With HSE06 ΔSCF on r2SCAN geometries, we obtain for an O atom (of a hydroxyl; neighbours Zn at 1.91 Å (which has 4 O), Zn at 2.03 Å (4 O), Zn at 2.19 Å (5 O); H at 1.027 Å; 1.03 Å from the defect) at interstitial H (charge -1; as a hydroxyl; nearest metals Zn at 2.2 Å, Zn at 2.4 Å, Zn at 2.5 Å, Zn at 2.6 Å and Zn at 2.7 Å) in Ga-Zn-O in the amorphous phase (Ga:Zn at. ratio 1:2) (remark: a learned potential made the glass; metals trap two of the electrons, and in HSE06 such forms are almost never as stable as charge +1; includes a lasting rearrangement of the glass; without the cell's charged background, about 0.2 eV higher per unit of positive charge) a core-level O 1s binding-energy shift (relative to its element's mean in the defect-free film) of 0.51 eV. Calculations on an O atom (neighbours Zn at 1.77 Å (which has 2 O), Zn at 1.91 Å (4 O), Zn at 1.92 Å (4 O); 3.07 Å from the defect) at an O vacancy (charge +2; the missing O was bonded to 1 Ga and 2 Zn; nearest metals Ga at 1.8 Å, Zn at 2.1 Å, Zn at 2.5 Å, Zn at 3.2 Å and Zn at 3.6 Å) in Ga-Zn-O in the amorphous phase (Ga:Zn at. ratio 1:5) with LAK ΔSCF on r2SCAN geometries (remark: not checked against measurements; a learned potential made the glass; without the cell's charged background, about 0.2 eV higher per unit of positive charge) yield a core-level O 1s binding-energy shift (relative to its element's mean in the defect-free film) of -0.20 eV.